cubic Bi1 Ga1 V14 (F23, no. 196) / GGA-PBEsol / calculated bandgap: 0.00 eV
Cs2MnCrS4 (Imm2) / r²SCAN / ΔEf: -1.21 eV per atom